Simulation summary

According to PBEsol, Co3Ag2Al(100) (space group C2/m, #12) (slab thickness = 4.1 Å) has an average nearest-neighbor distance of 2.461 angstrom, an extent of the slab's atomic coordinates along the surface normal of 3.257 angstrom and a minimum interatomic distance of 2.341 angstrom.
At the PBEsol level, the (10-10) face of caesium hexachloroplumbate(IV) (space group P-3m1, #164) (slab thickness = 6.3 Å) shows a calculated minimum direct band gap of 1.605 eV.
According to HSE06, a (11-20) film of CuCoS2 (about 12 Å thick (on the ordered crystal's own axes)) has a calculated minimum direct band gap of 1.471 eV.
According to HSE06, S on the N site (site 2 of 3) in YWN3 (space group Pm, #6) (substitution level 1/21) has a calculated maximum gap around the Fermi energy of 1.147 eV and a calculated energy gap between occupied and unoccupied states of 0.000 eV.
According to vdW-DF-C09, the (110) surface of GaVO4 (space group Cmcm) (9.2 Å film) (remark: doubtful: it includes the strain energy of another functional's geometry) has a surface energy γ of 2.25 J/m2.
At the r2SCAN+rVV10 level, Cu on the Pd site (next to 8 Pd and 4 Sc) in ScHfPd6 (space group P4/mmm, #123) (substitution level 1/24) (remark: doubtful) shows a ΔE_sub of 0.61 eV.
According to B3PW91, Pd substituting for Si (site 1 of 4) in 8H-SiC (space group P63mc) (12.5% Pd) has a calculated energy gap between occupied and unoccupied states of 0.000 eV.
At the HISS level, HfTi2VO8(010) (space group Immm, #71) (slab thickness = 9.8 Å) shows a largest atomic spin magnetic moment of 1.636 μ_B.
At the HSE06 level, Zn5Se2Te3(100) (space group Imm2, #44) (slab thickness = 8.3 Å) shows a surface energy γ of 0.28 J/m2.
At the r2SCAN level, a neutral N vacancy (site 2 of 3) in Ta3W2N5 (space group P-6m2, #187) (40-site supercell) shows an average displacement of first-nearest-neighbor atoms away from the defect site of -0.020 angstrom and a maximum displacement of a host atom from its unrelaxed position of 0.043 angstrom.
At the HSE06 level, a (100) film of Mn3Ga2Al2 (about 8 Å thick (on the ordered crystal's own axes)) shows an electronic DOS in a window of about ±0.2 eV centered on the Fermi energy of 0.381 states/eV per atom, a DOS spin polarization near EF of -24.78 % and a largest atomic spin magnetic moment of 3.865 μ_B.
According to HSEsol, Tl2Pd3Se4(001) (space group Fmmm, #69) (slab thickness = 12.0 Å) has a calculated band gap of 1.15 eV.
According to r2SCAN, PdAuBi6 (space group R-3, #148) has a unit cell dimension a of 7.043 angstrom, a lattice constant c of 15.82 angstrom, a density ρ of 11.42 g/cm^3, an average nearest-neighbor distance of 2.807 angstrom and a minimum interatomic distance of 2.793 angstrom.
At the LDA level, a (100) film of SrCo2Ga2 (about 10 Å thick, with Sn for the outermost Ga) shows a workfunction of 3.49 eV.
According to PBEsol+D3(BJ), As on the Se site in Ge2S3Se (space group Cm, #8) (substitution level 1/6) (remark: doubtful: it includes the strain energy of another functional's geometry) has a ΔE_sub of 1.36 eV.
At the vdW-DF level, Ir substituting for Ni (site 2 of 7) in PdNi7Ge4 (space group Pm) (1 in 14) shows an electronic DOS in a window of about ±0.4 eV centered on the Fermi energy of 0.451 states/eV per atom.
According to vdW-DF2, Y on the Ta site in tantalum disilicide (space group P3_212, #153) (substitution level 1/9) has an electronic DOS in a window of about ±0.4 eV centered on the Fermi energy of 0.272 states/eV per atom.
According to r2SCAN, Y2ScIn3Se6(010) (space group C2/m, #12) (slab thickness = 6.0 Å) has a calculated minimum direct band gap of 0.886 eV.
At the rev-vdW-DF2 level, Hf4C3N(110) (space group P4/mmm, #123) (slab thickness = 11.4 Å) shows a workfunction of 3.76 eV.
At the PBEsol level, Gd2Nb2PO7 (space group P1, #1) (intermediate defect pair) shows a unit cell dimension a of 6.870 angstrom, a length of lattice vector b of 6.920 angstrom, a lattice constant c of 7.459 angstrom and a shortest P···P pair distance d_min of 2.123 angstrom.
At the PBEsol level, BaAuGe2 (space group Cmcm, #63) shows an atomic volume of 24.1 Å3/atom.
According to rMS-RPBEl, In5As2Sb3(100) (space group Imm2, #44) (slab thickness = 9.0 Å) (remark: doubtful: it includes the strain energy of another functional's geometry) has a surface energy γ of 0.34 J/m2.
At the AM05 level, S on the Br site in Sr2H2BrI (space group P4mm, #99) (substitution level 1/4) shows a net spin magnetisation per cell of 0.999 μ_B and a largest atomic spin magnetic moment of 0.548 μ_B.
At the r2SCAN level, Lu substituting for Pt in fluorite-type PtSn2 (space group Fm-3m) (1 in 8) shows a ΔE_sub of 1.86 eV.